Nb-Co-Al compound NbCo₄Al₅ (space group P4/mmm, no. 123); MACE-MPA-0 (machine-learned potential) (remark: without LO-TO splitting); top zone-centre optical mode: 374 cm⁻¹
calcium rhodium lithium nitride Ca₂RhLiN (space group P4/mmm, no. 123); SG4 (remark: without LO-TO splitting); top zone-centre optical mode: 733 cm⁻¹